According to r2SCAN, Mg5Rh6Si (space group Cmmm) has a N_4d(EF) of Rh in states/(eV·Rh atom) of 0.44 and a N_3p(EF) of Si in states/(eV·Si atom) of 0.27.